Simulation summary

BaGe2 in P6/mmm; r2SCAN+rVV10; heat of formation -0.56 eV per atom
LaCuPb in F-43m; r²SCAN; heat of formation -0.56 eV per atom
Th2N2Te in I4/mmm; r²SCAN; heat of formation -2.08 eV per atom
Mo4Sn in P4/nmm; r²SCAN; heat of formation 0.12 eV per atom
ZrIr3B2 in P6/mmm; r²SCAN; heat of formation -0.65 eV per atom
PbMgCl6 in C2; r2SCAN+rVV10; heat of formation -1.40 eV per atom
NbOF3 in Imm2; HSE06+D3; heat of formation -2.99 eV per atom
RbSbF6 in R-3; r2SCAN+rVV10; heat of formation -2.83 eV per atom
ZnSnAs2P12 in Pnma; GGA-PBEsol; heat of formation -0.06 eV per atom
CsSr4Pt2Ag2 in Immm; GGA-PBE; heat of formation -0.48 eV per atom
NiInSbO6 in P312; r2SCAN+rVV10; heat of formation -1.48 eV per atom
NaBO2 in R-3c; r²SCAN; heat of formation -2.44 eV per atom; vs lab value: formation enthalpy = -2.531 eV/atom (298 K)
ErPd2Si2 in I4/mmm; r²SCAN; heat of formation -0.96 eV per atom
BaLaFeH7 in F-43m; r²SCAN; heat of formation -0.38 eV per atom
CuSe2Br in P21/c; r2SCAN+rVV10; heat of formation -0.24 eV per atom
BaPt in Pm-3m; GGA-PBE; heat of formation -0.68 eV per atom
Hf2CN in P4/mmm; r²SCAN; heat of formation -1.56 eV per atom
Hf3In6Sn3B4 in P-3m1; r²SCAN; heat of formation -0.40 eV per atom
Lu2C in R-3m; GGA-PBE; heat of formation -0.34 eV per atom
KSmMo2O8 in I-4; r²SCAN; heat of formation -2.62 eV per atom
Y2Ni2Pb in Cmmm; r2SCAN+rVV10; heat of formation -0.52 eV per atom
CsCl-type NiBe; r²SCAN; heat of formation -0.46 eV per atom
TmCuS2 in P3m1; r²SCAN; heat of formation -1.61 eV per atom
SrNb2O3(PO4)2 in C2, ISPIN = 1; r²SCAN; heat of formation -2.84 eV per atom
PbSbO3Cl in R-3; HSE06+D3; heat of formation -1.36 eV per atom
Cs2IBr in Pmma; r2SCAN+rVV10; heat of formation -1.92 eV per atom
SrSm4S5F5 in I4/mmm; r²SCAN; heat of formation -3.28 eV per atom
wolframite-type ScTaO4; r²SCAN; heat of formation -3.49 eV per atom
CaBe2P2 in P-3m1; r²SCAN; heat of formation -0.86 eV per atom
ThPt in Pm-3m; GGA-PBE; heat of formation -0.98 eV per atom
ZnW2O2S5 in C2; r2SCAN+D4; heat of formation -0.87 eV per atom
Cs2Zn3S4 in Ibam; GGA-PBEsol; heat of formation -1.00 eV per atom